Simulation summary

Within rev-vdW-DF2, CH₄ adsorbed on the Mo(321) surface precovered with 7.2 × 10^14 CH₃/cm² (1.11 nm² surface supercell) (remark: the search may have missed a lower arrangement of the layer) is found to have a net Bader charge of the adsorbate of -0.03 e, a work function shift upon adsorption of -0.02 eV and a highest harmonic wavenumber of the adsorbate of 3049 cm-1. Within rev-vdW-DF2, H2O adsorbed on Ru(0001) precovered with 1.3 dmpd per nm² (1.59 nm² cell, dmpd: 2,4-dimethylpentadienyl) is found to have a net Bader charge of the adsorbate of -0.01 e, a work function shift upon adsorption of -0.12 eV and a highest harmonic wavenumber of the adsorbate of 3541 cm-1. CCHCC* on Al/Ru-terminated RuAl(110) was studied in rev-vdW-DF2, where its net Bader charge of the adsorbate equals -1.76 e, its adsorption-induced work function change at a coverage of one adsorbate per 1.01 nm² equals -0.17 eV and its highest harmonic wavenumber of the adsorbate equals 3062 cm-1. Within rev-vdW-DF2, Cp adsorbed on Co/Si-terminated CoSi(100) precovered with 15.4 Si per nm² (1.17 nm² surface supercell) is found to have a net Bader charge of the adsorbate of -1.75 e, a work function shift upon adsorption of -0.45 eV and a highest harmonic wavenumber of the adsorbate of 3109 cm-1. Ir(hfac)(CO)2 adsorbed on Ir(111) precovered with 5.6 NH per nm² (1.61 nm² cell, hfac: hexafluoroacetylacetonate) was studied in rev-vdW-DF2 (remark: the layer rearranges into a lower form than its reference; the layer has a lower arrangement that the search missed; the search may have missed a lower arrangement of the layer), where its net Bader charge of the adsorbate equals -0.71 e, its work function shift upon adsorption equals 0.75 eV and its highest harmonic wavenumber of the adsorbate equals 3111 cm-1. Within rev-vdW-DF2, chd adsorbed on Rh(111) precovered with 11.9 H per nm² (1.01 nm² cell, chd: 1,3-cyclohexadiene) is found to have a net Bader charge of the adsorbate of -0.05 e, a work function shift upon adsorption of -0.98 eV and a highest harmonic wavenumber of the adsorbate of 3026 cm-1.